Computed values

* antiparallel bilayer of H-WTe2 on PtS2 in AbC AcA stacking, sites lettered from the bottom, anions in capitals, strained to a common lattice: rev-vdW-DF2 with spin-orbit coupling (remark: not checked against measurements) valence band maximum relative to the vacuum above (at K) -4.647 eV, share of the valence band maximum on layer 1 from the bottom 0.00 %, share of the valence band maximum on layer 2 from the bottom 100 %, conduction band minimum relative to the vacuum above (at 0.50 of the way from Γ to M) -4.219 eV, share of the conduction band minimum on layer 1 from the bottom 86 %, share of the conduction band minimum on layer 2 from the bottom 14 %
* bilayer of GaSe-type GaInSe2 (Se-Ga-In-Se from the bottom) in AbbA BaaB stacking, sites lettered from the bottom, anions in capitals: rev-vdW-DF2 with spin-orbit coupling (remark: not checked against measurements) valence band maximum relative to the vacuum above (at 0.19 of the way from Γ to K) -5.927 eV, share of the valence band maximum on layer 1 from the bottom 37 %, share of the valence band maximum on layer 2 from the bottom 63 %, conduction band minimum relative to the vacuum above (at Γ) -5.014 eV, share of the conduction band minimum on layer 1 from the bottom 61 %, share of the conduction band minimum on layer 2 from the bottom 39 %